First-principles data

Crystal	Space group	Method	Theoretical band gap [eV]
YRu$_2$B$_2$	Fddd	DFT-r2SCAN	0.0